Cu7Ge in P21/m, (401) face
functional: r²SCAN
E_surf: 1.3 J/m²

ordered Ta0.6Nb0.4 in I4/mmm, (105) face
functional: r²SCAN+rVV10
E_surf: 2.7 J/m²

GeLaNi2Sb in P4/nmm, (100) face, non-spin-polarized
functional: r²SCAN
E_surf: 1.2 J/m²

CsTe3TmZn in Cmcm, (150) face
functional: r²SCAN+rVV10
E_surf: 0.4 J/m²

Br3Eu in Cmcm, (011) face
functional: r²SCAN+rVV10
remark: perhaps lowered by a distortion
E_surf: 0.2 J/m²

Sr2La2O5 in Cmcm, (001) surface
functional: r²SCAN
E_surf: 0.8 J/m²

COs2SiTh in Cmcm, (110) face
functional: r²SCAN
E_surf: 2.1 J/m²

SeZr2 in P63/mmc, (10-13) face
functional: r²SCAN+rVV10
E_surf: 1.8 J/m²

Fe5B6 in Cmmm, (131) surface, no spin
functional: r²SCAN
E_surf: 2.0 J/m²

Mo3Se4 in R-3, (10-11) surface
functional: r²SCAN
E_surf: 0.3 J/m²

GeMg2Pt in P63/mmc, (0001) face
functional: r²SCAN
E_surf: 0.9 J/m²

CuScSn in P63mc, (10-12) face
functional: r²SCAN
E_surf: 1.3 J/m²

ordered Mg0.125Zn0.875Se in F-43m, (331) face
functional: r²SCAN
E_surf: 0.6 J/m²

half-Heusler PdSbSc, (100) face
functional: r²SCAN
E_surf: 1.3 J/m²

BaPd3Tl2 in P6mm, (11-21) face
functional: r²SCAN
E_surf: 0.8 J/m²

B4ReU in Pbam, (081) face
functional: r²SCAN+rVV10
E_surf: 3.1 J/m²

BaMgO6SrW in F-43m, (210) face
functional: r²SCAN
E_surf: 1.3 J/m²

ordered TlTe0.5S1.5 in Pnma, (010) face
functional: r²SCAN
E_surf: 0.1 J/m²

AuIn3O6 in C2/m, (001) face
functional: r²SCAN
E_surf: 0.4 J/m²

Cs3F7Ir in P4/mbm, (100) face
functional: r²SCAN
E_surf: 0.1 J/m²

MgOSc2 in P63/mmc, (20-23) face
functional: r²SCAN
E_surf: 1.2 J/m²

CNbTi2 in C2/m, (101) face
functional: r²SCAN
E_surf: 1.9 J/m²

AsPdZr in Pmmn, (021) face
functional: r²SCAN
E_surf: 1.4 J/m²

N4O12Ti in P21/c, (001) face
functional: r²SCAN+rVV10
E_surf: 0.1 J/m²

Bi4Te3Se3 in R3m, (0001) surface
functional: r²SCAN+rVV10
E_surf: 0.2 J/m²

NbNi2ScSn2 in R3m, (0001) face, non-spin-polarized
functional: r²SCAN+rVV10
remark: may be polar
E_surf: 1.9 J/m²

SnGe3 in P-4m2, (211) surface
functional: r²SCAN+rVV10
E_surf: 1.1 J/m²

Ga2Te3 in Imm2, (130) face
functional: r²SCAN
E_surf: 0.2 J/m²

Sr3GaAlP4 in C2, (101) surface
functional: r²SCAN+rVV10
E_surf: 0.7 J/m²

C2TiV2 in R-3m, (0001) face
functional: r²SCAN
E_surf: 2.7 J/m²

Ag2AlInO4 in P2/m, (11-1) face
functional: r²SCAN
E_surf: 0.7 J/m²

AgAs2In3S2 in P-4m2, (001) face
functional: r²SCAN+rVV10
remark: may be polar
E_surf: 1.0 J/m²